DFT results

formula & space group & case & method & lowest optical phonon at the zone centre (negative if imaginary) [cm⁻¹] \\
\hline
GaBaGeH & P3m1, no. 156 & +4.5% biaxial strain in the (11-20) plane, other dimensions held & DFT (r2SCAN) & 81.72 \\